Calculated properties

We ran r2SCAN meta-GGA on RhAl6Ge2 (P31m, trigonal) and found that its electronic DOS in a window of about ±0.4 eV centered on the Fermi energy is 0.205 states/eV per atom.
We ran rVV10 on V_{La}^{0} (next to 8 Ge and 8 Pd) in La2Pd4Ge3As (P4mm, tetragonal) (30-atom simulation cell) and found that its electronic DOS in a window of about ±0.4 eV centered on the Fermi energy is 0.560 states/eV per atom.
We ran DFT (PBEsol) on Cu8Sn (I4/mmm, tetragonal) and found that its electronic DOS in a window of about ±0.4 eV centered on the Fermi energy is 0.313 states/eV per atom.
When Mo_{W} (site 3 of 3) in V2W3C2N3 (P3m1, trigonal) (1 of 12 replaced) is calculated with r2SCAN meta-GGA, the electronic DOS in a window of about ±0.4 eV centered on the Fermi energy is 0.231 states/eV per atom.